Simulation summary

At the hybrid DFT (HSE06) level, a two-dimensional crystal of rhombohedral NiClI (space group R3m, rhombohedral) (2 monolayers) shows a largest spin moment on one atom of 1.554 μB.

According to DFT (PBEsol), the (001) face of galena (PbS) (12.1 Å thick film) (remark: doubtful: it includes the strain energy of another functional's geometry) has a surface energy of 0.21 J/m2.

At the DFT (PBEsol) level, the (010) face of triclinic MgSi (space group P$\bar{1}$, triclinic) (5.8 Å thick film) shows a work function of 3.29 eV.

According to HSE06@PBE, the (010) surface of HfSiO4 (space group Cmmm) (6.6 Å film) has an ionization energy of 8.59 eV.